First-principles data

At the SOGGA level, triclinic KAgZnSeS (P-1, #2) shows an energy of formation of -0.6 eV per atom. According to PET-OMat-S (machine-learned potential), HgMg3Se3Te (P3m1) has an energy of formation of -0.9 eV per atom. At the r2SCAN level, tetragonal Ti5Pt3 (P-4m2, #115) shows an energy of formation of -0.9 eV per atom. According to PBEsol, monoclinic ordered Cd0.5Hg0.5PbS0.5Te1.5 (Pm, #6) has an energy of formation of -0.2 eV per atom. At the optB86b-vdW level, trigonal Mg3Zn2HgS6 (P3m1, #156) (remark: doubtful: it includes the strain energy of another functional's geometry) shows an energy of formation of -1.1 eV per atom. At the MS0 level, rhombohedral ZrMoS4 (R3m, #160) (remark: doubtful: it includes the strain energy of another functional's geometry) shows an energy of formation of -1.1 eV per atom. At the PBEsol level, rhombohedral SbRhF6 (R-3, #148) shows an energy of formation of -1.9 eV per atom. At the PET-OMat-S (machine-learned potential) level, Rb3InI4 (Cmmm) shows an energy of formation of -1.4 eV per atom. According to r2SCAN+D3(BJ), InAg6Al (P-6m2) (remark: doubtful: it includes the strain energy of another functional's geometry) has an energy of formation of 0.0 eV per atom. According to AM05, monoclinic BaSr5SSe3Te2 (Cm, #8) (remark: doubtful: it includes the strain energy of another functional's geometry) has an energy of formation of -1.9 eV per atom. According to r2SCAN+rVV10, monoclinic Sn2NbTe6 (C2/m, #12) has an energy of formation of -0.2 eV per atom. According to LDA, rhombohedral Ti3In2 (R-3m, #166) has an energy of formation of -0.2 eV per atom. At the r2SCAN level, tetragonal SrCu2GeSi (I4mm, #107) shows an energy of formation of -0.4 eV per atom. According to PBEsol, tetragonal Zr6WPt (I4/mmm, #139) has an energy of formation of -0.2 eV per atom. At the HSE06 level, hexagonal TiIrGe (P-6m2, #187) shows an energy of formation of -0.8 eV per atom. At the r2SCAN+D3(BJ) level, tetragonal Ag4Se3 (I41/amd, #141) shows an energy of formation of 0.1 eV per atom.